DFT results

At the HSE06 on r2SCAN geometries level, an In atom (with a share of the trapped electrons; neighbours O at 2.11, 2.18, 2.19 and 2.39 Å; nearest metal In at 2.72 Å; 3.56 Å from the defect) at interstitial H (charge -1; as a hydroxyl; nearest metals Ga at 2.4 Å, Zn at 2.6 Å, In at 2.8 Å, Zn at 3.3 Å and Zn at 3.4 Å) in amorphous InGaZnO4 of low density (4.75 g/cm³) (remark: such values missed their lab check, which had only other elements; a learned potential made the glass; metals trap two of the electrons, and in HSE06 such forms are almost never as stable as charge +1; includes a lasting rearrangement of the glass) shows an indium-115 quadrupolar coupling C_Q of -321 MHz and a quadrupolar asymmetry of 0.53.